Calculated properties

CuAgAl2C2O2Cl8 (P1), -0.75% [010] uniaxial strain
functional: rVV10
lowest q = 0 optical phonon frequency ν_opt (minus sign if imaginary): 27.39 cm-1

Bi4As2Se3O (Cm)
functional: MACE-MPA-0 (machine-learned potential)
lowest q = 0 optical phonon frequency ν_opt (minus sign if imaginary): 23.37 cm-1

BaSrBi2O2Se3 (Cm)
functional: r2SCAN
lowest q = 0 optical phonon frequency ν_opt (minus sign if imaginary): 49.59 cm-1

ordered Zn0.8Hg0.2O (I4/m)
functional: MACE-MPA-0 (machine-learned potential)
lowest q = 0 optical phonon frequency ν_opt (minus sign if imaginary): -73.10 cm-1